DFT results

crystal & system & method & remark & binding energy (positive if bound) relative to interstitial F 4.5 Å into the β-Ga2O3 (Fermi level at the VBM of β-Ga2O3) [eV] & binding energy (positive if bound) relative to interstitial F 4.5 Å into the β-Ga2O3 (Fermi level at mid-gap of β-Ga2O3) [eV] & binding energy (positive if bound) relative to interstitial F 4.5 Å into the β-Ga2O3 (Fermi level at the CBM of β-Ga2O3) [eV] \\
\hline
O vacancy with added F near the interface of amorphous Al2O3 on β-Ga2O3(-201) & 1.1 Å into the β-Ga2O3 from interface 1 & DFT (r2SCAN) & one site in one model; not checked against measurements & 3.26 & 4.90 & 1.88 \\